DFT results

[r2SCAN meta-GGA] NdAg₃As (space group P4/nmm, No. 129): D_calc = 8.62 g cm⁻³, decomposition energy (negative if stable) = 174 meV atom⁻¹, electronic DOS g(E_F) = 0.48 per eV per atom
[Meep, on r²SCAN with the gap of G₀W₀@r²SCAN] Hg₂ZnTe₃ (space group Imm2, No. 44), gap: G0W0, wavelength: 248, period: 100, width: 30, height: 150: polarization extinction ratio (PER) of the wire grid at 248 nm = 39.7 dB, wire-grid transmission for the passed polarisation at 248 nm = 43 %
[DFT (PBEsol)] VCoB (space group P6̄2m, No. 189): bulk modulus B = 293 GPa
[r2SCAN meta-GGA] Y₂Mo₄O₁₅ (space group P2₁/c, No. 14): magnetization M = 0.0 μ_B/atom
[r²SCAN, with HSE06's ε∞] Gd₃LuGe₄O₁₄ (space group R3̄m, No. 166): total (electronic + ionic) dielectric constant = 20
[r2SCAN meta-GGA] marcasite-type RuAs₂ (space group Pnnm, No. 58), (101) face: electron work function = 4.8 eV
[r2SCAN meta-GGA] MgNi6As4 (space group P-6m2): bulk modulus B = 152 GPa
[r2SCAN meta-GGA] YCo₂Si₂ (space group C2/m, No. 12): ΔH_f = -0.6 eV atom⁻¹
[rev-vdW-DF2] vacancy-ordered double perovskite Cs₂TeCl₆: D_calc = 3.56 g cm⁻³ [experimental value: density 3.51 g/cm³ (cubic)]
[Ziman's formula (on r²SCAN's electron-phonon coupling, with PBEsol's spin-orbit correction)] Zr2Sn (space group P63/mmc), spin-orbit: if heavy: relative increase in electron-phonon resistivity with temperature at 300 K in r²SCAN (spin-orbit correction included, if any) = 0.359 % per K
[r²SCAN+D4] HfZrVTe2 (space group I4mm): D_calc = 7.91 g cm⁻³, electronic DOS g(E_F) = 0.378 per eV per atom
[r2SCAN meta-GGA] Sc₆Au₅ (space group Immm, No. 71), (121) face: surface energy = 1.3 J m⁻²
[r²SCAN, for the best-conducting or the mean polarisation] Li₈Cu₃AlSi₄ (space group P4̄3m, No. 215): lowest plasmon excitation energy (polarization-averaged or polarized along the best-conducting direction) = 1.67 eV
[r2SCAN meta-GGA] ZrV(BO₃)₂ (space group R3̄, No. 148): ΔH_f = -2.9 eV atom⁻¹
[r2SCAN meta-GGA] Sc₂MgIr₂Sb₂ (space group I4̄2d, No. 122): magnetization M = 0.0 μ_B/atom
[r²SCAN+rVV10] Na₂ScIn₃Te₆ (space group R3̄m, No. 166): computed band gap = 0.0 eV